Compound & Symmetry & System & Functional & Result \\
\hline
copper mercury lead sulfide Cu2HgPbS4 & I-42m, No. 121 & +2% (001) biaxial strain, out-of-plane dimension fixed & PET-OMat-S (machine-learned potential) & lowest optical-branch frequency at the BZ center (negative for an imaginary mode) 47.42 cm-1 \\
calcium tungsten phosphide Ca3W2P6 & I4/mmm, No. 139 & - & LAK & density of states N(E) averaged over approximately EF ± 0.4 eV 0.463 states/eV per atom \\